First-principles data

Q: What does transition-state theory on optB88-vdW//r2SCAN+rVV10 (no better than guessing on published processes) give for the initial uptake of MoO2Cl2 after the inhibitor (dimethylamino)trimethylsilane (100 Pa; a layer with a one-molecule gap in each cell wherever it stays) on clean Mo(110) vs. amorphous InGaZnO4 with 6.9 OH/nm² (10 Pa precursor partial pressure) (remark: r2SCAN+rVV10 missed its lab check on sticking probabilities; first steps on ideal surfaces, not a film's selectivity; one patch of a glass that a learned potential made; the limits are for a further step that takes 1 s or no time; the slab has a lower form; this approach missed its lab check on selectivity; uptake on InGaZnO4 is rough; uptake on Mo(110) may be too high)?
A: The lower limit of log10 of the uptake rate on Mo(110) over that on InGaZnO4 (250 °C) is 0.0, the lower limit of log10 of the uptake rate on Mo(110) over that on InGaZnO4 (400 °C) is 0.0, the upper limit of log10 of the uptake rate on Mo(110) over that on InGaZnO4 (250 °C) is 1.7 and the upper limit of log10 of the uptake rate on Mo(110) over that on InGaZnO4 (400 °C) is 5.1.